Formula, Space group, System, Method, Calculated energy gap between occupied and unoccupied states [eV]
tetragonal strontium titanium trioxide, I4/mcm, "point defect Te_Ti, on 1 of 8 sublattice sites", DSH, 1.789
In4PAsSb2, I-42m, "point defect As_i^{×}, supercell size: 32 atoms", hybrid DFT (HSE06), 0.000
Sn3Ge3Si4, Cm, "point defect Al_Ge (next to 1 Ge, 1 Si and 2 Sn), on 1 of 9 sublattice sites", DFT (r2SCAN), 0.000
Cd4Hg3Se3Te4, Cm, -, sX-LDA, 0.159